First-principles data

MnRhPdGa (F-43m, no. 216) / WC / magnetic moment: 1.1 μB per atom
FeCoPt6 (I4/mmm, no. 139) / rMS-RPBEl / magnetic moment: 0.8 μB per atom
Sr2HfVO6 (P-1, no. 2) / r²SCAN / magnetic moment: 0.0 μB per atom
Ni3Cu (Pmm2, no. 25) / GGA-PBEsol / magnetic moment: 0.4 μB per atom
CrRh3 (Pm-3m, no. 221), -2% (001) biaxial strain / DFT-LDA / magnetic moment: 0.3 μB per atom
FeIrNiGa (F-43m) / optB88-vdW / magnetic moment: 0.8 μB per atom
Ru6Cu2IrCo6 (Cm), +0.8% uniaxial strain along [001] / GGA-PBEsol (remark: not the ground state) / magnetic moment: 0.5 μB per atom
MgMn6Se5Te2 (R3m, no. 160), lattice parameters set to MgZn6Se5Te2 values / GGA-PBEsol / magnetic moment: 2.0 μB per atom
Ti17O47 (P2/m, no. 10) / MS-B86bl / magnetic moment: 0.4 μB per atom
ZnIrF6 (R-3) / r²SCAN / magnetic moment: 0.1 μB per atom
full-Heusler Co2MnGa, -2.4% [110] uniaxial strain / LDA (VWN) / magnetic moment: 1.0 μB per atom; vs measured: unstrained Co2MnGa (cubic Heusler, Fm-3m): saturation moment per atom = 1.01 μB
Fe4NiAl2 (R-3m), at 2 GPa / MS-B86bl / magnetic moment: 1.2 μB per atom
La3V2O7 (I4/mmm, no. 139) / AM05+SOC (remark: not the ground state) / magnetic moment: 0.3 μB per atom
RbLaNiO3 (C2/m, no. 12) / PBE+U / magnetic moment: 0.0 μB per atom
CrVMoN3 (P3m1, no. 156) / GGA-PBEsol (remark: doubtful) / magnetic moment: 0.2 μB per atom
MnFe3Co2Pd4 (Pmm2) / HSE / magnetic moment: 1.9 μB per atom